Within revPBE0, trigonal RbScMnCl6 (space group P312) is found to have a calculated band-gap energy of 5.5 eV.